## BaPbSn<sub>2</sub>O<sub>6</sub> (P4/mmm, tetragonal)
MACE-MPA-0 (machine-learned potential) results
remark: without LO-TO splitting
highest optical phonon frequency at Γ: 664 cm^-1

## MgY2Ni9 (R3m)
DFT (PBEsol) results
remark: without LO-TO splitting
highest optical phonon frequency at Γ: 329 cm^-1

## C<sub>28</sub>H<sub>22</sub>O<sub>2</sub>S<sub>4</sub> (P2<sub>1</sub>/c, monoclinic), under 1 GPa pressure
r2SCAN+D3(BJ) results
remark: without LO-TO splitting
highest optical phonon frequency at Γ: 3251 cm^-1

## CsNa<sub>2</sub>Bi (Fm-3m, cubic)
DFT (PBEsol) results
remark: without LO-TO splitting
highest optical phonon frequency at Γ: 117 cm^-1

## V2Al (I4/mcm)
PET-OMat-S (machine-learned potential) results
remark: without LO-TO splitting
highest optical phonon frequency at Γ: 510 cm^-1

## IrAgNi<sub>2</sub>Al<sub>4</sub> (R-3m, rhombohedral)
PET-OMat-S (machine-learned potential) results
remark: without LO-TO splitting
highest optical phonon frequency at Γ: 314 cm^-1

## ordered Ti<sub>2</sub>Ga<sub>0.5</sub>Al<sub>0.5</sub>N (P-6m2, hexagonal)
PET-OMat-S (machine-learned potential) results
remark: without LO-TO splitting
highest optical phonon frequency at Γ: 596 cm^-1

## Sb<sub>3</sub>Cl<sub>14</sub>Br (I4/m, tetragonal)
MACE-MPA-0+D3(BJ) (machine-learned potential) results
remark: without LO-TO splitting
highest optical phonon frequency at Γ: 378 cm^-1

## TaNi6Cd (P4/mmm)
PET-OMat-S (machine-learned potential) results
remark: without LO-TO splitting
highest optical phonon frequency at Γ: 249 cm^-1

## Ba<sub>2</sub>GaNbO<sub>6</sub> (P4/mmm, tetragonal)
DFT (PBEsol) results
remark: without LO-TO splitting
highest optical phonon frequency at Γ: 689 cm^-1

## VHg<sub>5</sub>Ag<sub>2</sub> (I4/mmm, tetragonal)
PET-OMat-S (machine-learned potential) results
remark: without LO-TO splitting
highest optical phonon frequency at Γ: 113 cm^-1

## HfS5 (Cmcm)
MACE-MPA-0+D3(BJ) (machine-learned potential) results
remark: without LO-TO splitting
highest optical phonon frequency at Γ: 524 cm^-1

## Rh<sub>3</sub>Ni<sub>2</sub>Cu (P3m1, trigonal)
PET-OMat-S (machine-learned potential) results
remark: without LO-TO splitting
highest optical phonon frequency at Γ: 259 cm^-1

## CuInSn<sub>2</sub>O<sub>6</sub> (R3, rhombohedral)
MACE-MPA-0 (machine-learned potential) results
remark: without LO-TO splitting
highest optical phonon frequency at Γ: 565 cm^-1

## Mn<sub>12</sub>Ge<sub>5</sub> (R32, rhombohedral)
PET-OMat-S (machine-learned potential) results
remark: without LO-TO splitting
highest optical phonon frequency at Γ: 310 cm^-1

## Pb<sub>2</sub>HgSe<sub>2</sub>Cl<sub>2</sub> (C2/m, monoclinic)
SevenNet-l3i5 (machine-learned potential) results
remark: without LO-TO splitting
highest optical phonon frequency at Γ: 230 cm^-1

## Ti2ZrTaW4Si4 (Amm2)
DFT (PBEsol) results
remark: without LO-TO splitting
highest optical phonon frequency at Γ: 462 cm^-1

## NaZnP (P-6m2, hexagonal)
optB88-vdW results
remark: without LO-TO splitting
highest optical phonon frequency at Γ: 342 cm^-1

## ScIn6GaN8 (P3m1)
SevenNet-0+D3(BJ) (machine-learned potential) results
remark: without LO-TO splitting
highest optical phonon frequency at Γ: 593 cm^-1

## Pb<sub>3</sub>SiC (Ima2, orthorhombic)
PET-OMAD-S (machine-learned potential) results
remark: without LO-TO splitting
highest optical phonon frequency at Γ: 860 cm^-1

## Ti<sub>2</sub>Mn<sub>3</sub>Au (P6<sub>3</sub>/mmc, hexagonal)
DFT (PBEsol) results
remark: without LO-TO splitting
highest optical phonon frequency at Γ: 347 cm^-1

## ordered Hg<sub>0.5</sub>Zn<sub>0.5</sub>S<sub>0.75</sub>Te<sub>0.25</sub> (R3m, rhombohedral)
Stillinger-Weber (force field) results
remark: without LO-TO splitting
highest optical phonon frequency at Γ: 443 cm^-1

## C<sub>5</sub>H<sub>9</sub>NSe<sub>3</sub>S (P1, triclinic)
rVV10 results
remark: without LO-TO splitting
highest optical phonon frequency at Γ: 3114 cm^-1

## Co<sub>6</sub>NiGe<sub>4</sub> (P3m1, trigonal)
DFT (r2SCAN) results
remark: doubtful; without LO-TO splitting
highest optical phonon frequency at Γ: 308 cm^-1

## SrFe<sub>2</sub>O<sub>4</sub> (Imma, orthorhombic)
DFT (PBEsol) results
remark: without LO-TO splitting
highest optical phonon frequency at Γ: 558 cm^-1

## FeCo<sub>3</sub>Pd<sub>4</sub>Ni<sub>6</sub> (Pm, monoclinic)
SevenNet-l3i5 (machine-learned potential) results
remark: without LO-TO splitting
highest optical phonon frequency at Γ: 317 cm^-1

## AuPd<sub>2</sub>CoSn<sub>2</sub> (P3m1, trigonal)
hybrid DFT (HSE06) results
remark: without LO-TO splitting
highest optical phonon frequency at Γ: 203 cm^-1

## C<sub>10</sub>H<sub>8</sub>I<sub>2</sub>N<sub>2</sub>Pt (C2/c, monoclinic), under 4 GPa pressure
r2SCAN+D3(BJ) results
remark: without LO-TO splitting
highest optical phonon frequency at Γ: 3223 cm^-1

## Pd<sub>3</sub>Au<sub>2</sub>Ga<sub>2</sub> (C2/m, monoclinic)
PET-OMAD-S (machine-learned potential) results
remark: without LO-TO splitting
highest optical phonon frequency at Γ: 217 cm^-1

## TaMoAuAl5 (Pmm2)
PET-MAD-S 1.6 (machine-learned potential) results
remark: without LO-TO splitting
highest optical phonon frequency at Γ: 381 cm^-1

## ordered CdHf<sub>0.5</sub>Zr<sub>0.5</sub>N<sub>2</sub> (P2/m, monoclinic)
DFT (PBEsol) results
remark: without LO-TO splitting
highest optical phonon frequency at Γ: 611 cm^-1

## InAlAs2 (P3m1), -3% biaxial strain in the (11-20) plane, other dimensions held
PET-OMAD-S (machine-learned potential) results
remark: without LO-TO splitting
highest optical phonon frequency at Γ: 364 cm^-1